gaseous RuEt(CO)⁺, singlet, rearranged, cation of: carbonyl(ethyl)ruthenium | r²SCAN-D4//ωB97X-D3(BJ) (remark: a ground state's spin is unsure) | singlet–triplet splitting ΔE_ST (triplet minus singlet, no ZPE) 0.27 eV
(100) face of silicon, 2×1 reconstructed and covered with one hydrogen per dimer atom, after 6.8 hydrogen atoms per square nanometer are swapped for bromine, recoil ejection of Br from the surface, outward normal impulse on an outermost bromine atom bound to 1 surface silicon atom, 1.18 nm² simulation cell at 0 K | r²SCAN molecular dynamics (remark: this method missed its lab check on differences between elements' cohesive energies; from the kinematics of one elastic head-on hit from behind, so not a sputtering threshold) | minimum incident He ion energy to reach the recoil threshold 26.2 eV | minimum incident Ne ion energy to reach the recoil threshold 7.39 eV | minimum incident Ar ion energy to reach the recoil threshold 5.36 eV | minimum incident Kr ion energy to reach the recoil threshold 4.76 eV | minimum incident Xe ion energy to reach the recoil threshold 5.06 eV | threshold incident electron energy E_th for knock-on ejection 151 keV
bare Cu(111), inhibitor layer of methanesulfonic acid (bound by MeSO3H → CH3SO3* + ½ H2), 1.48 nm² cell | rev-vdW-DF2//r²SCAN+rVV10 (remark: r2SCAN+rVV10 missed its lab check on layers' densities and losses) | saturation coverage, until sites run out or further molecules gain over 0.8 eV less than the first 5.4 molecules per nm²
pristine Pt(111), one impact of a neutral 4 eV Xe atom, target at 0 K, bombarded at 45° to the normal, line of incidence 1.34 and 1.03 Å from two Pt atoms in the top surface plane, depth zero at the highest host atom, negative on the vacuum side | r²SCAN molecular dynamics (remark: one trajectory, not a mean) | distance from the projectile to the nearest atom at 1.3 fs 4.44 Å | distance from the projectile to the nearest atom at 27.2 fs 3.95 Å | distance from the projectile to the nearest atom at 53.6 fs 3.48 Å | distance from the projectile to the nearest atom at 80 fs 3.08 Å | distance from the projectile to the nearest atom at 107 fs 2.79 Å | distance from the projectile to the nearest atom at 136.1 fs 2.64 Å
bixbyite In2O3, S-for-O substitution (S_O), μ_tot(q = +2) = 0 μB, μ_tot(q = +1) = 1 μB | HSE06 hybrid DFT (remark: one charge is never the lowest (negative U)) | offset ΔQ of the potential energy curve minima for charge states +2 and +1 5.06 amu^½ Å | max. atomic displacement, +2/+1 0.44 Å
N2H4 adsorbate on β-phase Si3N4(0001) with 6.0 F and 6.0 NH per nm², 0.67 intact molecules per nm² | RPBE-D3//r²SCAN+rVV10 (remark: not checked against measurements) | adsorption energy, negative when adsorption is favourable -0.44 eV
gas-phase reaction HfCp2Cl2 + SiH3OH → Hf(OSiH3)CpCl2 + CpH, second reactant: a molecular model of a lone silanol, in its smallest model; surface modeled: silica | transition-state theory with Eckart tunneling on PW6B95-D3(BJ)//ωB97X-D3(BJ) (remark: not checked against measurements; part of the path wasn't followed, so the barrier may be higher) | log10 of the high-pressure-limit rate constant (cm³ molecule⁻¹ s⁻¹) at 100 °C -24.3 | log10 of the high-pressure-limit rate constant (cm³ molecule⁻¹ s⁻¹) at 200 °C -22.5 | log10 of the high-pressure-limit rate constant (cm³ molecule⁻¹ s⁻¹) at 300 °C -21.2 | log10 of the high-pressure-limit rate constant (cm³ molecule⁻¹ s⁻¹) at 400 °C -20.3
c-BN, interstitial H (H_i), charge 0, spin 1/2, about C3v symmetry, nucleus: N with 4 B at 1.55 to 1.56 Å, 3.66 Å from the atom with the most spin, mean of 3 alike | HSE06 hybrid DFT | ¹⁴N principal hyperfine coupling constant (smallest in magnitude) 8.04 MHz | principal component of A(¹⁴N) with the second-largest magnitude 8.06 MHz | largest-magnitude principal component of the nitrogen-14 hyperfine interaction 9.45 MHz | core-polarization contribution to the ¹⁴N isotropic hyperfine coupling constant -0.24 MHz
interstitial H in amorphous In-Ga-Zn-O with an In:Ga:Zn atomic ratio of 4:2:3, -1 charge state, H–Zn and H–In bond lengths 1.58 and 2.01 Å, shortest H···O distance 2.60 Å | r2SCAN meta-GGA (remark: a learned potential made the glass; this method's wavenumbers just missed their lab check) | highest harmonic vibrational frequency of H 1748 cm^-1 | net atomic charge of H from Bader analysis -0.42 e
wurtzite CoO(0001) with 5.7 bridging OH per nm² (a model of native cobalt oxide), H2O adsorbed on a full inhibitor layer of aniline (bound by aniline + OH* → C6H6N* + H2O; 3.6 per nm²), A = 1.40 nm², P = 10 Pa | transition-state theory on rev-vdW-DF2//r²SCAN+rVV10 (remark: r2SCAN+rVV10 missed its lab check on layers' densities and losses; includes a rearrangement of the surface; this method nearly closes the oxide's gap) | log10 of the fractional coverage of physisorbed or chemisorbed intact molecules in equilibrium with the gas at 250 °C, not counting reactions -5.6
an antiparallel bilayer of HfSe2 on GaSe in AbbA AcB stacking, sites lettered from the bottom, anions in capitals, strained to a common lattice | optB86b-vdW (remark: not checked against measurements; sensitive to the choice of valence shells) | stacking energy relative to AbbA BaC 62.20 meV per unit cell | van der Waals gap (distance between facing atomic planes) 3.737 Å
gas-phase dissociative ionization e⁻ + Cu(acac)(CNMe) → Cu(CNMe)⁺ + acac + 2 e⁻, CNMe: methyl isocyanide, acac: acetylacetonato | PBE0-D3(BJ)//ωB97X-D3(BJ) (remark: not checked against measurements) | thermochemical threshold at 0 K 9.86 eV